Simulation summary

formula	symmetry	case	theory	remark	spin density integrated over the atom's Voronoi cell [electrons]
3C-SiC	F-43m	W on Si's site, 3C polytype, charge +1, spin 1/2, about D2d symmetry, nucleus: Si with 4 C at 1.87 to 1.90 Å, 3.13 Å from the atom with the most spin, mean of 8 alike	PBEsol on HSE06 geometries	not a gapped ground state in this method	0.017
monoclinic HfO₂	-	Sn_Hf–Ca_Hf pair, charge -1, spin 1/2, about C1 symmetry, nucleus: Hf with 7 O at 2.03 to 2.28 Å, 3.84 Å from the atom with the most spin	DD-PBE0 on HSE06 geometries	this charge is never the stable one	0.001
Si-I	-	S_Si–In_Si pair, charge 0, spin 1/2, about C3v symmetry, nucleus: Si with 4 Si at 2.36 Å, 4.49 Å from the atom with the most spin, mean of 3 alike	PBEsol on HSE06 geometries	probably depends on the cell's size	0.002